amorphous In-Ga-Zn oxide (In:Ga:Zn = 10:1:1), O atom (bonded to 3 In and 1 Ga at 1.94 to 2.21 Å), defect-free, quenched sample 6
functional: r2SCAN with semicore states
remark: such values missed their lab check; a learned potential made the glass
nuclear quadrupole coupling constant C_Q of ¹⁷O: -2.13 MHz